crystal, space group, system, method, remark, result
ScGaO3, "C2/m, No. 12", "gap: HSE06, wavelength: 589, thickness: 500", "r2SCAN with independent particles and HSE06's gap, where absorption reaches 1 per μm", -, threshold energy hν for an absorption coefficient of 1 per micron 5.40 eV
Sb4SeS2, "R-3m, No. 166", -, r2SCAN+rVV10, without spin-orbit coupling, computed band gap 0.0 eV
AuCu3-type ScGa3, -, -, r²SCAN, -, density ρ 6.25 g/cm3; energy relative to the most stable decomposition products -45 meV atom⁻¹; E_coh 3.65 eV per atom; electronic density of states at the Fermi level N(EF) 0.43 per eV per atom
VAs6O12, R-3, -, r²SCAN, -, computed band gap 0.0 eV
Mg3CdS4, "Pmn21, No. 31", "temperature: 900, bands: hse06, carriers: holes, doping: 19", r2SCAN's bands fitted to HSE06's (with spin-orbit coupling), -, HSE06+SOC band gap of the bands used 3.87 eV
HgAs2, P63/mmc, -, optB86b-vdW, -, formation energy per atom 0.0 eV per atom
TiNb2C2, C2/c, -, r²SCAN, -, bulk modulus 211 GPa
(10-11)-oriented Ta2V3Ge surface, "P63/mmc, No. 194", -, r²SCAN, -, surface energy γ 2.7 J m-2
V3InN, Pm-3m, -, r²SCAN, -, bulk modulus 138 GPa
SrNb2O4, "Pbcm, No. 57", "temperature: 300, mass of: Sr, mass: 300.0", "Boltzmann equation in r2SCAN, with Sr's mass set to 300", -, "relative coherence contribution to the lattice thermal conductivity at room temperature (BTE, r2SCAN, one element's mass changed) 1.41 %; four-phonon scattering fraction for heat-carrying modes at room temperature from the Boltzmann transport equation with r2SCAN and an altered atomic mass for one element 2.4 %; Λ50 at room temperature (phonon BTE, r2SCAN, mass of one element changed) 33.4 nm; κL along a at room temperature (BTE, r2SCAN, one element's mass modified) 31.07 W/m-K; r2SCAN lattice thermal conductivity κ_lat in the b direction at room temperature from the Boltzmann transport equation with one element's mass altered 7.20 W/m-K; c-axis lattice thermal conductivity at room temperature from the Boltzmann transport equation in r2SCAN with the atomic mass of one element altered 29.23 W/m-K"
perovskite praseodymium scandium oxide, -, -, the Bethe-Salpeter equation (on r2SCAN's bands), -, lowest singlet exciton binding energy from the Bethe–Salpeter equation 0.610 eV; E(S1) − E(T1) 43.7 meV; lowest bright exciton oscillator strength for optimally polarised light 2.3 per nm³; total oscillator strength of the lowest bright exciton 0.76 per nm³; energy of the first non-dark singlet exciton relative to the lowest singlet 0.000 meV; E(first bright exciton) − E(S1) 0.000 meV
SnMoO2, "C2/m, No. 12", -, r2SCANh, -, computed band gap 0.0 eV